{"compound": "bare W(110)", "system": "surface W atom (bonded to 10 W, and to C of the adsorbate; level with the adsorbate-free surface's top heavy atom; one of 2 alike) beside reacted GaMe3 (split into CH3Ga (on W) and 2 × CH3 (on W)), coverage 0.88 per nm²", "method": "r2SCAN+rVV10", "remark": "other products may be lower", "shortest W-W bond distance [Å]": 2.68, "largest bond length d(W–W) [Å]": 3.18, "interatomic distance of the W-C bond (substrate to adsorbate) [Å]": 2.27}